Simulation summary

Within HSE06+D3(BJ), Bi$_2$In$_2$S$_3$Te$_3$ (Pm) (remark: doubtful) is found to have a ΔH$_{mix}$ relative to BiInS$_3$ (R3m) and BiInTe$_3$ (R3m) of 44.02 meV/atom.